DFT results

TiHf2N (P6_3/mmc, #194) by GGA-PBEsol -> E_f -0.91 eV/atom
ZnFeCo2 (P4/mmm, #123) by PET-OMat-S (machine-learned potential) -> E_f -0.01 eV/atom
Au2Cs4HCl (P2/m, #10) by r²SCAN -> E_f -0.77 eV/atom
Ga2SrGe2 (P-3m1, #164) by PET-OMat-S (machine-learned potential) -> E_f -0.34 eV/atom